Calculated properties

[PBEsol] anatase TiO2 with 2 La for Ti and 1 W for Ti in 8 formula units, lowest arrangement found, stress-free, space group P1, the ideal anatase cell's axes a ≤ b (remark: the same calculation in PBEsol on the r2SCAN+rVV10 structure missed its lab check; the anatase cell is probably only metastable; the anatase cell is partly reconstructed): ε_∞ along b = 4.96